Simulation summary

crystal	space group	method	magnetization M [μ_B/atom]
TiLaO2N	I212121, No. 24	hybrid DFT (HSE06)	0.0